compound, symmetry, system, theory, remark, result
α-quartz silica, P3221, "substitutional carbon impurity at the oxygen site complexed with a substitutional carbon impurity at the oxygen site (C_{O}–C_{O}), minimum-energy configuration at every charge state", HSE06 hybrid DFT, the supercell may bias an open shell's anisotropy; depends on the cell's size; not checked against measurements, "minimum eigenvalue of the elastic dipole tensor P(q = -1), electron chemical potential at the VBM (positive for a defect that expands the host) -10.6 eV; elastic dipole P_mid (intermediate eigenvalue, positive for outward expansion of the crystal), charge -1, EF = VBM -1.3 eV; P_max(q = -1, EF = E_VBM), largest eigenvalue of the elastic dipole tensor (positive = expansion) 2.8 eV"
diamond cubic silicon, -, "gold on a lattice site complexed with hydrogen in an interstitial position (Au_{Si}–H_{i}), minimum-energy configuration at every charge state", DD-r²SCAN, -, "minimum eigenvalue of the elastic dipole tensor P(q = -1), electron chemical potential at the VBM (positive for a defect that expands the host) -1.2 eV; elastic dipole P_mid (intermediate eigenvalue, positive for outward expansion of the crystal), charge -1, EF = VBM 2.0 eV; P_max(q = -1, EF = E_VBM), largest eigenvalue of the elastic dipole tensor (positive = expansion) 8.5 eV"
θ-Al2O3, C2/m, "Hf on Al's site next to Hf on Al's site, in its lowest form at each charge", r2SCAN meta-GGA, the pair may not be bound; not checked against measurements, "minimum eigenvalue of the elastic dipole tensor P(q = +2), electron chemical potential at the VBM (positive for a defect that expands the host) 23.4 eV; elastic dipole P_mid (intermediate eigenvalue, positive for outward expansion of the crystal), charge +2, EF = VBM 26.8 eV; P_max(q = +2, EF = E_VBM), largest eigenvalue of the elastic dipole tensor (positive = expansion) 32.2 eV"
cubic calcium fluoride, Fm-3m, "platinum in an interstitial position (Pt_{i}), lowest-energy structure on the migration pathway", r2SCAN meta-GGA, a rival form or path lies close; not checked against measurements, "minimum principal component of the elastic dipole tensor for q = 0 (positive = expansive) 10.6 eV; second-largest principal component of the elastic dipole tensor for charge state 0 (positive if the defect expands the lattice) 16.5 eV; P1 in the 0 charge state (elastic dipole principal values ordered P1 ≥ P2 ≥ P3, positive for dilatation of the crystal) 25.1 eV"
MgO, Fm-3m, "Ga on Mg's site next to Li on Mg's site, in its lowest form at each charge", HSE06 hybrid DFT, the supercell may bias an open shell's anisotropy; not checked against measurements, "minimum eigenvalue of the elastic dipole tensor P(q = +1), electron chemical potential at the VBM (positive for a defect that expands the host) -1.2 eV; elastic dipole P_mid (intermediate eigenvalue, positive for outward expansion of the crystal), charge +1, EF = VBM -1.2 eV; P_max(q = +1, EF = E_VBM), largest eigenvalue of the elastic dipole tensor (positive = expansion) 0.6 eV"
rutile tin dioxide, -, "substitutional aluminum impurity at the tin site complexed with a substitutional antimony impurity at the tin site (Al_{Sn}–Sb_{Sn}), minimum-energy configuration at every charge state", r2SCAN meta-GGA, not checked against measurements, "minimum principal component of the elastic dipole tensor for q = 0 (positive = expansive) -18.5 eV; second-largest principal component of the elastic dipole tensor for charge state 0 (positive if the defect expands the lattice) -14.3 eV; P1 in the 0 charge state (elastic dipole principal values ordered P1 ≥ P2 ≥ P3, positive for dilatation of the crystal) -10.9 eV"
ZrSiO4, I41/amd, "N on O's site next to a vacancy of O, in its lowest form at each charge", HSE06 hybrid DFT, the spin is unsure; the pair may not be bound; not checked against measurements, "minimum eigenvalue of the elastic dipole tensor P(q = -3), electron chemical potential at the VBM (positive for a defect that expands the host) 6.2 eV; elastic dipole P_mid (intermediate eigenvalue, positive for outward expansion of the crystal), charge -3, EF = VBM 7.4 eV; P_max(q = -3, EF = E_VBM), largest eigenvalue of the elastic dipole tensor (positive = expansion) 18.1 eV"
3C-silicon carbide, F-43m, "carbon-on-silicon antisite complexed with a carbon-on-silicon antisite (C_{Si}–C_{Si}), minimum-energy configuration at every charge state", DD-r²SCAN, not checked against measurements, "minimum eigenvalue of the elastic dipole tensor P(q = +2), electron chemical potential at the VBM (positive for a defect that expands the host) -30.1 eV; elastic dipole P_mid (intermediate eigenvalue, positive for outward expansion of the crystal), charge +2, EF = VBM -26.8 eV; P_max(q = +2, EF = E_VBM), largest eigenvalue of the elastic dipole tensor (positive = expansion) -7.4 eV"
CuAu-I ordered InGaAs2, P-4m2, "Os on Ga's site, an ordered alloy, in its lowest form at each charge", DD-r²SCAN, not checked against measurements, "minimum eigenvalue of the elastic dipole tensor P(q = +1), electron chemical potential at the VBM (positive for a defect that expands the host) -2.3 eV; elastic dipole P_mid (intermediate eigenvalue, positive for outward expansion of the crystal), charge +1, EF = VBM 0.0 eV; P_max(q = +1, EF = E_VBM), largest eigenvalue of the elastic dipole tensor (positive = expansion) 0.0 eV"
cubic tungsten, Im-3m, "palladium–vacancy pair (Pd_{W}–v_{W}), lowest-energy structure on the migration pathway", DFT (PBEsol), this method missed its lab check, "P_min, lowest principal value of the elastic dipole tensor Pij (P > 0 for expansion) -16.0 eV; intermediate eigenvalue of the elastic dipole tensor (positive for lattice expansion) -12.7 eV; P1 (elastic dipole principal values ordered P1 ≥ P2 ≥ P3, positive for dilatation of the crystal) -12.7 eV"
monoclinic hafnium oxide, P21/c, "substitutional barium impurity at the hafnium site complexed with a substitutional niobium impurity at the hafnium site (Ba_{Hf}–Nb_{Hf}), minimum-energy configuration at every charge state", r2SCAN meta-GGA, not checked against measurements, "minimum eigenvalue of the elastic dipole tensor P(q = -1), electron chemical potential at the VBM (positive for a defect that expands the host) 12.6 eV; elastic dipole P_mid (intermediate eigenvalue, positive for outward expansion of the crystal), charge -1, EF = VBM 23.7 eV; P_max(q = -1, EF = E_VBM), largest eigenvalue of the elastic dipole tensor (positive = expansion) 31.7 eV"
c-boron nitride, -, "substitutional beryllium impurity at the boron site complexed with a substitutional carbon impurity at the nitrogen site (Be_{B}–C_{N}), minimum-energy configuration at every charge state", HSE06 hybrid DFT, not checked against measurements, "minimum principal component of the elastic dipole tensor for q = 0 (positive = expansive) 6.4 eV; second-largest principal component of the elastic dipole tensor for charge state 0 (positive if the defect expands the lattice) 15.4 eV; P1 in the 0 charge state (elastic dipole principal values ordered P1 ≥ P2 ≥ P3, positive for dilatation of the crystal) 15.4 eV"